Crystal, Space group, Case, experiment, Functional, Remark, Ionization potential [eV]
CrTe₂I, C2/m, "2D form, 2L", -, rVV10, -, 5.17
Cs₂HfCl₄Br₂(100) surface, C2/m, film 19.1 angstroms in thickness, -, DFT-r2SCAN, -, 6.35
Ca2Zr3O8, C2/m, "(100) surface, 5.2 Å film", -, DFT (LDA), -, 4.29
Ga₃BNAs₃(010) surface, Cm, film 3.7 angstroms in thickness, -, r2SCAN+rVV10, -, 5.55
At₂Br, C2, "2D form, 4L", -, r2SCAN+D3(BJ), -, 6.15
Ca₂AuN(110) surface, Cmcm, film 3.4 angstroms in thickness, -, r2SCAN+D4, -, 2.66
B-Ta₂O₅(001) surface, -, film 10.7 angstroms in thickness, -, r2SCAN-L, -, 8.36
LiInSe₂(101̄0) surface, R3̄m, film 5.6 angstroms in thickness, -, DFT (LDA), -, 4.86
Rb₂ZnAsH(100) surface, P2₁/m, film 13.4 angstroms in thickness, -, r2SCAN+SOC, -, 2.33
ordered InP₀.₂₅Sb₀.₇₅(112̄0) surface, R3m, film 9.0 angstroms in thickness, -, DFT-HSE06, -, 5.07
Sn₂PtS₅Se, Cm, "2D form, 2L", -, r2SCAN+D3(BJ), doubtful, 6.32
Si₂Se, Cmcm, "2D form, 2L", -, DFT-HSE06, -, 5.12
ordered Ba₀.₈Ca₀.₂Te, -, "(112̄0) surface slab, around 10 Å thick, {110} surface in the parent cubic setting", -, DFT-PBEsol, -, 4.11
Cu2InGaSe2Te2, C2, "(100) surface, 5.9 Å film", -, DFT-r2SCAN, -, 4.92
CsScMnBr6, P312, "(11-20) surface, 13.6 Å film", -, DFT-r2SCAN, -, 6.51
Ag₂HgGeSe₃Te(010) surface, Cm, film 8.4 angstroms in thickness, -, DFT-HSE06, -, 6.22
InAl₃PAs₃(112̄0) surface, P3m1, film 4.0 angstroms in thickness, -, DFT-r2SCAN, -, 5.90
In₃Ga₂PSb₄(112̄0) surface, R3m, film 8.8 angstroms in thickness, -, DFT-r2SCAN, -, 4.91
SrInAlGe2, P3m1, "(11-20) surface, 8.7 Å film", -, optB88-vdW, -, 3.78
MgHg₂Se₃(100) surface, Imm2, film 10.8 angstroms in thickness, -, DFT-PBEsol, -, 5.58
VPt₂SSe₅, Cm, "2D form, 2L", -, DFT-r2SCAN, doubtful, 5.51
Ba₂AgSi, -, "(112̄0) surface slab, film thickness ~9 Å, plane indexed on the ordered lattice, Cu replacing the outermost Ag atoms", -, DFT-r2SCAN, "doubtful: the cells may be in different spin or electronic states, so their differences needn't come from the stated change", 2.45
Cs₂GeCl₅Br(100) surface, I4mm, film 14.7 angstroms in thickness, -, MS1, -, 6.95
ordered Cd₀.₈Hg₀.₂Se(112̄0) surface, R3m, film 4.3 angstroms in thickness, -, MGGAC, -, 6.21
Rb₂MgFeH₆(112̄0) surface, P3̄m1, film 11.9 angstroms in thickness, -, HSE12s, -, 4.45
In₄PAs₂Sb(100) surface, I4̄2m, film 12.3 angstroms in thickness, -, DFT (LDA), -, 4.67
CsVS2, C2/c, "(001) surface, 10.3 Å film", -, MS1, -, 4.22
SC16 GaAs(001) surface, -, film 6.9 angstroms in thickness, "GaAs (F-43m): ionisation energy = 5.58 eV ((001) face, c(4x4) reconstruction, work function plus Fermi level position 0.73 eV)", DFT (LDA), -, 5.45
Sr₂Ta₂O₇(110) surface, C2/m, film 5.6 angstroms in thickness, -, DFT-PBEsol, -, 6.43
Sn2HfF8, -, "neutral F vacancy (site 3 of 3) in a sheet, 33-atom cell", -, r2SCAN+D3(BJ), doubtful, 4.47
Ag₂Se(010) surface, Pnma, film 9.6 angstroms in thickness, -, DFT-r2SCAN, -, 5.55
KTaO₃(112̄0) surface, R3̄, film 10.9 angstroms in thickness, -, HISS, -, 8.13